First-principles data

a-In-Zn-O (cation ratio In:Zn = 5:1), In atom (with a share of the trapped electrons; neighbours O at 2.15, 2.31 and 2.47 Å; nearest metal In at 2.91 Å; 2.2 Å from the defect) at an O vacancy holding one H (charge -1; as H on metal; the missing O was bonded to 4 In; nearest metals In at 2.0 Å, In at 2.2 Å, In at 2.3 Å, In at 2.4 Å and Zn at 3.3 Å)
functional: HSE06 on r²SCAN geometries
remark: such values missed their lab check, which had only other elements; a learned potential made the glass; it may ionize in a larger cell; metals trap two of the electrons, and in HSE06 such forms are almost never as stable as charge +1
C_Q(¹¹⁵In): -365 MHz
electric field gradient asymmetry parameter: 0.54

4H-SiC, F_{i}-Si_{C} pair, ground-state structure at each charge state q
functional: DFT-HSE06
remark: not checked against measurements
defect level E(+3/+1) − Ev, hydrostatic strain with ΔV/V₀ = -1.5%: 0.747 eV
defect level E(+3/+1) − Ev, hydrostatic strain with ΔV/V₀ = +1.5%: 0.642 eV
defect level E(+3/+1) − Ev, (001) biaxial strain of -2%: 0.454 eV
defect level E(+3/+1) − Ev, (001) biaxial strain of +2%: 0.769 eV
defect level E(+3/+1) − Ev in the most stable orientation, uniaxially stressed along [100] to -1% strain: 0.606 eV
defect level E(+3/+1) − Ev in the most stable orientation, uniaxially stressed along [100] to +1% strain: 0.694 eV